transition-state theory on r2SCAN+rVV10 run on H-covered Si(110) surface, apart from the reacting sites, reaction GeH3C4H9(g) → GeH2C4H9* + H* (dissociative adsorption) at two bonded surface atoms (bare Si and bare Si), A = 1.25 nm² per surface cell (remark: this method missed its lab check on barriers) finished: log10 of the surface reaction rate constant in s⁻¹, starting from the adsorbed state, at 400 °C = 9.8, log10 of the surface reaction rate constant in s⁻¹, starting from the adsorbed state, at 600 °C = 10.5, log10 of the surface reaction rate constant in s⁻¹, starting from the adsorbed state, at 800 °C = 10.9, log10 of the surface reaction rate constant in s⁻¹, starting from the adsorbed state, at 1000 °C = 11.3
transition-state theory on HSE06-D3(BJ)//r2SCAN+rVV10 run on α-cristobalite SiO2(101) with 4.9 single silanols per nm², reaction O-Hf(NEt2)3* + NH3 → O-Hf(NH2)(NEt2)2* + HNEt2 (co-reactant's ligand exchange; following O-H* + Hf(NEt2)4 → O-Hf(NEt2)3* + HNEt2; the grafted Hf is bonded to one O and one OH of the surface), 1.63 nm² cell (remark: r2SCAN+rVV10 missed its lab check on barriers; a higher saddle may lie on the way; a lower path may exist) finished: log10 of the surface reaction rate constant in s⁻¹, starting from the adsorbed state, at 300 °C = 3.8, log10 of the surface reaction rate constant in s⁻¹, starting from the adsorbed state, at 400 °C = 5.1
transition-state theory on ωB97M-V//r2SCAN+rVV10 with a CCSD(T) cluster correction run on Cl-covered Si(001)-2×1, reaction P(SiH3)3(g) + Cl* → P(SiH3)2* + SiH3Cl(g) (exchange with a surface group; the two bonds swap partners) at a surface Ge atom next to Ge, 2.36 nm² cell (remark: not checked against measurements) finished: log10 of the surface reaction rate constant in s⁻¹, starting from the adsorbed state, at 800 °C = 5.3, log10 of the surface reaction rate constant in s⁻¹, starting from the adsorbed state, at 1000 °C = 5.9